Simulation summary

LAK on r2SCAN geometries gives a Zn atom (neighbours O at 1.96, 2.01, 2.04 and 2.21 Å; H at 1.66 Å; nearest metal Ga at 2.91 Å; 1.66 Å from the defect) at interstitial H (charge 0; as H on metal; nearest metals Zn at 1.7 Å, Ga at 2.4 Å, In at 2.7 Å, Zn at 2.8 Å and Ga at 2.9 Å) in amorphous InGaZnO4 (remark: a learned potential made the glass; the structure isn't a minimum in HSE06; this form is never the stable one in HSE06) a s contribution to the local spin moment in the PAW sphere of 0.003 electrons, a p-orbital spin population in the atom's PAW sphere of 0.013 electrons and an atomic d spin population ρ$_{d}$ within the PAW radius of 0.088 electrons.